DFT results

Calculations on random substitution of silicon by indium in cobalt disilicide in Fm-3m (2.9 per 100 lattice sites, or 4% of the Si sites) with PBEsol yield a shortest distance from In to the nearest In of 2.74 Å, a shortest distance from In to the nearest Co of 2.45 Å, a shortest distance from In to the nearest Si of 2.67 Å, a shortest distance from Co to the nearest Co of 3.06 Å, a shortest distance from Co to the nearest Si of 2.20 Å and a shortest distance from Si to the nearest Si of 2.48 Å.